Task: estimate the LAK on r2SCAN geometries result for a Ga atom (bonded to 4 O; 3.23 Å from the defect) at interstitial H (charge +1; as a hydroxyl; nearest metals Zn at 2.4 Å, In at 2.6 Å, In at 2.9 Å, In at 3.1 Å and Ga at 3.2 Å) in InGaZnO₄ (amorphous, low density, 5.24 g/cm³) (remark: such values missed their lab check; a learned potential made the glass).
Answer: quadrupole interaction constant C_Q of the ⁷¹Ga nucleus 13.3 MHz